Simulation summary

| compound | space group | method | result |
|---|---|---|---|
| BaErFe4O7 | C2 | r²SCAN+U | barium 5p occupation number per atom 5.9; barium 5p band centre (filled states only, valence band top at zero) -12.89 eV; erbium 5d occupation number per atom 1.2; erbium 5d band centre (filled states only, valence band top at zero) -4.54 eV; iron 3d occupation number per atom 6.1; iron 3d band centre (filled states only, valence band top at zero) -4.67 eV |
| AlCrTe4 | P2/m | r²SCAN+rVV10 | aluminum 3p occupation number per atom 2.0; chromium 3d occupation number per atom 4.9; occupied Cr 3d band center relative to the Fermi level -1.83 eV; tellurium 5s occupation number per atom 1.8; occupied Te 5s band center relative to the Fermi level -10.83 eV; tellurium 5p occupation number per atom 4.2 |
| C7H7N3O6 | P-1 | r²SCAN+rVV10 | carbon 2p occupation number per atom 2.4; carbon 2p band centre (filled states only, valence band top at zero) -5.68 eV; hydrogen 1s occupation number per atom 0.6; hydrogen 1s band centre (filled states only, valence band top at zero) -7.13 eV; oxygen 2p occupation number per atom 4.6; oxygen 2p band centre (filled states only, valence band top at zero) -3.38 eV |
| GaHf3N2 | P63/mmc | DFT-r2SCAN | nitrogen 2p occupation number per atom 4.1; occupied N 2p band center relative to the Fermi level -5.63 eV |